DFT results

- LaSbS [#139], (001) surface: r²SCAN+rVV10 electron work function 4.43 eV
- sodium thiosulfate [#62]: r2SCAN volumetric mass density 2.27 g/cm³, energy relative to the most stable decomposition products 89 meV atom⁻¹, cohesive energy 3.91 eV atom⁻¹; vs experimental value: Na2S2O3 (P21/c): density = 2.3 g/cm³
- Zn2P2O7 [P21/c]: r2SCAN EST (hole) 0.69 eV, depth of the in-gap state of the self-trapped hole 2.15 eV
- Cs7Li2Si2O8 [#2]: PBE E_f -1.94 eV atom⁻¹
- LiSi2N3 [#36], neutral point defect Va(Si), μ_Si at the Si-rich limit: r2SCAN defect formation energy 11.47 eV
- YPtZn [#62], (210) surface: RPBE DFT-RPBE adsorption energy E_ads of H -0.23 eV
- Ce(NH2)N [#4], non-spin-polarized: r²SCAN+rVV10 atomic volume 10.2 Å^3/atom
- PbThV2O8 [#82]: r2SCAN volumetric mass density 6.94 g/cm³, cohesive energy 6.22 eV atom⁻¹
- NbPt [#63]: PBE net magnetic moment μ 0.00 μB per atom
- Na2LaPt2 [#164], (0001) surface: r²SCAN+rVV10 surface energy γ 0.46 J m-2
- Th4H3(NH2)N4 [#1]: r²SCAN+rVV10 E_f -1.30 eV atom⁻¹
- SrTiTeO6 [#149]: r²SCAN+rVV10 highest hole effective mass in any crystal direction 9.65 m0, splitting between the top two valence bands at the VBM 0.35 eV, smallest splitting between the lowest and next conduction bands near the conduction band minimum 1.11 eV, smallest energy separation to the next band among states near the valence band maximum 0.18 eV